According to HSE06 hybrid DFT, Si on Hf's site near the interface of HfO2/SiO2 on Si(001) (1.9 Å into the amorphous HfO2 from interface 3, the second interface of SiO2 with HfO2, at a site bonded to 6 O) (remark: one site in one model; shallow levels aren't counted) has a stable charge across the gap of Si of 0.00 e.
According to TASK, a V_N–F complex near the Si(001)/Si3N4 interface (3.7 Å into the a-Si3N4 from interface 1) (remark: one site in one model; shallow levels aren't counted) has a stable charge across the gap of Si of 0.00 e.
According to HSE06 hybrid DFT, an O vacancy with added 2 H near the interface of SiO2 on Si(001) (model 3) (0.4 Å into the amorphous SiO2 from interface 1) (remark: one site in one model; shallow levels aren't counted) has a stable charge across the gap of Si of 0.00 e.
At the TASK level, near-interface B_Si in the HfO2/Si(001) system (distance from interface 1 3.1 Å, within Si, upper (001) face adjoining HfO2) (remark: one site in one model; shallow levels aren't counted) shows a stable charge across the gap of Si of -1 e.
According to TASK, interstitial O near the interface of Hf0.5Zr0.5O2/SiO2 on Si(001) (3.2 Å into the amorphous Hf0.5Zr0.5O2 from interface 3, the second interface of SiO2 with Hf0.5Zr0.5O2, bonded to 1 Hf + 2 Zr at charge -2) (remark: one site in one model; shallow levels aren't counted) has a stable charge across the gap of Si of -2 e.
According to HISS, a Si dangling bond (backed by three Si, a centre of the Pb family) with added OH near the interface of Si2N2O/Si(001) interface (at a depth of 0.9 Å in the Si from interface 1) (remark: one site in one model; shallow levels aren't counted; a lower structure may be missing; its depth differs with its charge) has a stable charge across the gap of Si of 0.00 e.
According to TASK, an O vacancy with added H and Cl near the interface of Si4O5N2 on Si(001) (0.3 Å into the amorphous Si4O5N2 from interface 1) (remark: one site in one model; shallow levels aren't counted; its depth differs with its charge) has a stable charge across the gap of Si of 0.00 e.